Calculated properties

| Crystal | Space group | Method | Result |
|---|---|---|---|
| ordered Na$_{2.75}$Li$_{0.25}$AlF$_6$ | R-3 | r2SCAN meta-GGA | enthalpy of formation -3.40 eV atom⁻¹ |
| Mg2HfB6 | P6/mmm | r2SCAN meta-GGA | intrinsic resistivity at 300 K 13.8 μΩ-cm |